Formula & Case & Theory & Remark & ¹¹⁵In NMR quadrupolar coupling parameter C_Q [MHz] \\
\hline
amorphous InGaZnO₄ cooled from the melt at 270 K/ps & In atom (bonded to 5 O and 1 H; to 6 O without the defect; 1.97 Å from the defect) at an O vacancy holding one H (charge +1; as H on metal; the missing O was bonded to 2 In and 2 Ga; nearest metals Ga at 1.8 Å, In at 2.1 Å, Ga at 2.3 Å, In at 2.5 Å and In at 3.6 Å) & LAK on r2SCAN geometries & such values missed their lab check, which had only other elements; a learned potential made the glass & 102 \\